SCAN run on monoclinic Ag3P11 (Cm, #8), -1.5% isotropic strain within the (001) plane finished: hole mass (harmonic mean over directions) = 0.360 m_e
rSCAN run on orthorhombic beryllium silicon nitride (Pna21, #33), -1.5% isotropic strain within the (001) plane finished: hole mass (harmonic mean over directions) = 0.950 m_e